Computed values

Calculations on a dilute Ge dopant in Al3 Ru1 Sc2 (space group P6₃/mmc, #194) with r2SCAN (remark: it replaces Al) yield a heat of solution at saturation of 0.59 eV and a change of volume of -2.1 Å³ per solute atom.